Calculated properties

crystal; space group; case; functional; remark; log10 of the equilibrium pairing constant (the pairs' concentration over the product of the lone atoms', all per host atom, in dilute solution at 100 °C); log10 of the equilibrium pairing constant (the pairs' concentration over the product of the lone atoms', all per host atom, in dilute solution at 400 °C)
Cu; Fm-3m; Zr-C pair (Zr on Cu's site and interstitial C), 108-site supercell; RPBE on rescaled r²SCAN geometries; "not checked against measurements; only an order of magnitude, with no vibrational entropy"; 8.7; 5.2
cubic Al; Fm-3m; Ti–Ti solute pair (both atoms on Al lattice sites), supercell size: 108 sites; r2SCAN; "not checked against measurements; only an order of magnitude, with no vibrational entropy"; 2.5; 1.7
tetragonal CuAl2; I4/mcm; C-H interstitial pair, θ-phase supercell with 96 lattice sites; RPBE on rescaled r²SCAN geometries; "not checked against measurements; only an order of magnitude, with no vibrational entropy"; 2.2; 1.8